Calculated properties

## MnNiAl(11-20) surface (P63/mmc), d_slab = 8.3 Å
DFT (LDA) results
work function: 4.8 eV